| Crystal | Space group | Case | Method | Result |
|---|---|---|---|---|
| C | Fd-3m | -3% uniaxial strain along [001], other dimensions held | non-SCC DFTB (tight binding) | energy relative to the unstrained structure 18.43 meV per atom; stress along the uniaxial loading direction (positive for tension) -35.28 GPa |
| Mo1 S2 Se2 W1 | - | nanosheet, in-plane ε_xx = ε_yy = +3.2% | r2SCAN+rVV10 | energy relative to the unstrained structure 30.56 meV per atom; average in-plane stress (tensile positive) 4.753 N/m |